Simulation summary

formula  symmetry  system  method  remark  substitution energy [eV]
monoclinic In3Ga3PSb5  Cm, No. 8  Pb_{In} defect (next to 1 P and 3 Sb), 1 in 9  DFT-r2SCAN  doubtful  1.07
monoclinic LaAlGeO5  C2/c, No. 15  N_{O} defect (3-fold site), 1 in 20  DFT-PBEsol  -  5.52
tetragonal Ba2Au7Bi  P-4m2, No. 115  Sb_{Bi} defect, 1 in 4  SevenNet-0 (machine-learned potential)  -  -0.16
trigonal Cu2Al3  P-3m1, No. 164  Sc_{Al} defect (6-fold site), 1 in 27  DFT-r2SCAN  doubtful  0.22